Simulation summary

β-Ga<sub>2</sub>O<sub>3</sub>, defect pair of a beryllium substitutional on gallium and a vacant gallium site, charge -1, spin 1/2, on the Ga site with 4 O at a mean 1.84 Å and the Ga site with 6 O at a mean 2.00 Å, about C1 symmetry, nucleus: O with 1 O at 1.30 Å and 1 Ga at 2.20 Å, with the most spin / HSE06 (remark: this charge is never the stable one; the ground state is unsure) / a<sub>iso</sub>(¹⁷O) -46.4 MHz / ¹⁷O anisotropic hfi parameter (A∥ − a)/2 -89.8 MHz / ¹⁷O quadrupolar coupling constant C<sub>Q</sub> 15.5 MHz / η 0.89 / net unpaired spin inside the atomic Voronoi polyhedron 0.515 electrons / site-projected net spin of s character (PAW sphere) 0.009 electrons
bare Mo(110), band of the rock of CH3 bonded to Ga and Mo (the higher in wavenumber of 2 such; one mode per cell) at the reacting site after the step GaMe3 → GaMe2* + Me*, 1.1 nm² cell / PBEsol (remark: not checked against measurements; the product may have lower forms) / I<sub>IR</sub> per cell (E ⊥ surface) 0.0 km/mol
the aqueous cleavage of the Si-N bond of Si(OH)F2-NHSiH3 (a cluster model of silicon nitride) by two HF, 3 further explicit waters, etchant at 1 mol/L, its parts already together, associative path / ωB97M-V/SMD//B3LYP-D4 (remark: this method missed its lab check; ωB97M-V's Si-N barriers are far below those from measured etch rates) / gas-phase electronic energy term in the Gibbs free energy barrier ΔG‡ at 25 °C 14.6 kJ mol⁻¹ / contribution of implicit solvation to the free energy of activation at 25 °C -37.6 kJ mol⁻¹ / ΔZPE‡ at 25 °C 6.9 kJ mol⁻¹ / thermal enthalpy correction to ΔG‡ (excluding ZPE) at 25 °C -0.7 kJ mol⁻¹ / ΔG‡ − ΔH‡ at 25 °C (entropic term, −TΔS‡) 55.8 kJ mol⁻¹
ScAl (Pm-3m), vacancy-assisted osmium migration, on the Al sublattice, in a pair with one Al vacancy / optB86b-vdW on r2SCAN geometries (remark: the same calculation in r2SCAN missed its lab check) / E<sub>a</sub> for diffusion at constant c<sub>v</sub> 2.73 eV
YF<sub>3</sub>(010) slab with one more YF<sub>3</sub> unit, reaction Y(hfac)2* + F* → YF(hfac)2(g) at the added Y atom (originally bonded to 6 F), 1.66 nm² surface cell / ωB97M-V//r2SCAN+rVV10 (remark: not checked against measurements) / etch product desorption energy 2.90 eV
polar orthorhombic (Pca21) Hf0.75Zr0.25O2 with Al on 6.25% of the cation sites and compensating vacancies on 1.56% of the O sites, stress-free, one quasi-random Hf23Zr7Al2O63 cell, uniform polarization reversal with the polar and spacer layers swapping roles / PBEsol (remark: not checked against measurements) / ΔE<sub>sw</sub> (switching barrier) 48.2 meV per formula unit / end-point energy difference of the switching path (final minus initial) at fixed dopant arrangement 22.4 meV per formula unit / ½ΔP on switching, c-axis component 45.1 μC/cm2
amorphous In<sub>2</sub>O<sub>3</sub>, O atom (neighbours In at 2.09 Å (which has 4 O), In at 2.22 Å (6 O), In at 2.24 Å (6 O), In at 2.45 Å (6 O)), pristine, quenched model 7 / HSE06 ΔSCF on r2SCAN geometries (remark: not checked against measurements; a learned potential made the glass) / O 1s core-level shift (CLS) from the mean O binding energy in the pristine film 0.11 eV
anatase (TiO<sub>2</sub>), vacant titanium site, total spin moment of 0 μB in the -2 charge state and 1 μB in the -3 charge state, with a metastable structure in the -2 charge state / DD-r2SCAN (remark: one charge is never the lowest (negative U)) / charge-state transition level (2−/3−) referenced to the VBM 1.52 eV / charge-state transition level (2−/3−) under the CBM 2.45 eV
the reaction NiH(tmeda)Cl* → Ni(tmeda)Cl* + H* on Al-terminated Ni2Al3(10-11), tmeda: tetramethylethylenediamine / optB88-vdW//rev-vdW-DF2 (remark: this method puts whole depositions too far uphill) / energy change of the surface reaction, each species adsorbed on its own -0.05 eV
TaC (Fm-3m), Fe migration by the vacancy mechanism, on Ta's site, paired with a vacancy of Ta / PBEsol on r2SCAN geometries / m_Fe, lowest-energy state 1.97 Bohr magnetons
α-In<sub>2</sub>Se<sub>3</sub>-type In<sub>2</sub>S<sub>3</sub> bilayer with AcBbA BcCaB stacking and the fourfold-coordinated cations of both layers next to the interface, out-of-plane pressure of 1 GPa, stacking labeled bottom to top, anions in uppercase / rev-vdW-DF2 with spin-orbit coupling (remark: not checked against measurements; a layer's own planes slip at some shifts, so it may keep its form only by symmetry) / valence band maximum at 0.29 of the way from Γ to M relative to the upper vacuum level -7.189 eV / VBM weight on layer 1 from the bottom 98 % / VBM weight on layer 2 from the bottom 2 % / CBM energy at the Γ point referenced to the top-surface vacuum level -6.292 eV / share of the CBM partial charge density in layer 1 from the bottom 47 % / share of the CBM partial charge density in layer 2 from the bottom 53 %
Ga-Zn-O in the amorphous phase (Ga:Zn at. ratio 5:1), Ga atom (neighbours O at 1.82, 1.84, 1.86 and 1.87 Å; nearest metal Zn at 2.76 Å; 3.96 Å from the defect) at an O vacancy (charge +2; the missing O was bonded to 2 Ga and 1 Zn; nearest metals Zn at 2.2 Å, Ga at 2.4 Å, Ga at 2.9 Å, Zn at 3.3 Å and Ga at 3.3 Å) / HSE06 ΔSCF on r2SCAN geometries (remark: not checked against measurements; a learned potential made the glass; includes a lasting rearrangement of the glass; without the cell's charged background, about 0.2 eV higher per unit of positive charge) / Ga 2p core-level shift (CLS) from the mean Ga binding energy in the pristine film 0.25 eV
C54 TiSi<sub>2</sub>(001)/bilayer-graphene coincidence interface with P at a substitutional Si site, substituting for Si 3.7 Å from the interface plane, one solute atom per 0.59 nm², matched at 1:4 surface cells, rotated by 0.1°, graphene strained by -2.8% and -3.4%, with a the shortest axis and c the longest / r2SCAN+rVV10 (remark: not checked against measurements; an idealized interface, with no sites tried inside the graphene) / energy of the segregated solute minus that of the solute on a substitutional site in bulk TiSi<sub>2</sub> 0.15 eV
Langmuir–Hinshelwood step Al(N(CH<sub>3</sub>)<sub>2</sub>)* + H* -> Al* + HN(CH<sub>3</sub>)<sub>2</sub>* over Al-terminated NiAl(100) / optB88-vdW//rev-vdW-DF2 (remark: the same calculation in rev-vdW-DF2 missed its lab check; the saddle is only one stage's, and another may be higher; DFT didn't follow the whole path) / activation energy relative to the separately adsorbed reactants 1.50 eV
hydrolysis of the Si–N bond in the SiCN cluster model Si(NH<sub>2</sub>)<sub>3</sub>-N(CH<sub>3</sub>)SiH<sub>3</sub> by H2O in aqueous solution, associative mechanism, in pure water, 3 extra water molecules treated explicitly / LC-ωPBE-D3(BJ)/SMD//B3LYP-D4 (remark: this method missed its lab check; ωB97M-V's Si-N barriers are far below those from measured etch rates) / effective activation Gibbs energy at 25 °C (maximum rise above the lowest preceding minimum, reactants included) 82.6 kJ mol⁻¹ / log₁₀(k<sub>TST</sub>/s⁻¹) per bond (pure H₂O, 25 °C) -1.7
ZnO (space group P6_3mc) doped with 5.9×10²⁰ cm⁻³ of As replacing 1.39% of the Zn atoms, neutral-dopant supercell, cell held at the pristine r2SCAN lattice, mirror-only site symmetry, spin-orbit coupling omitted / r2SCAN (remark: the same calculation in HSE06 missed its lab check; another form is close in energy, and other methods may prefer it) / Fermi level position above the VBM 2.134 eV / blue shift of the absorption edge 0.990 eV / m*<sub>opt</sub> (electrons) 0.419 mₑ / unscreened Drude plasma energy 1.39 eV